| crystal | space group | system | method | remark | result |
|---|---|---|---|---|---|
| MgCN2 | R-3m | (11-20) surface, 4.9 Å film | PBEsol | - | surface energy per unit area 0.78 J m-2 |
| Zr4Ru | I4/m, tetragonal | (100) facet, film 11.7 angstroms in thickness | r2SCAN | - | mean nearest-neighbour (NN) spacing 2.758 Å; height difference between the highest and lowest nuclei in the film 10.76 Å; shortest interatomic distance d_min 2.648 Å |
| LaYMn4Si4 | P4/mmm, tetragonal | neutral Mn-on-Si antisite defect (4-fold site), cell size N_atoms = 30 | r2SCAN | doubtful | mean outward NN displacement Δr around the defect 0.020 Å; maximum atomic displacement in the host lattice 0.062 Å |
| CaCuBi | P4/nmm, tetragonal | (001) facet, film 13.8 angstroms in thickness | PBEsol | doubtful | electronic density of states near the Fermi level (within about 0.2 eV) 0.169 states/eV per atom |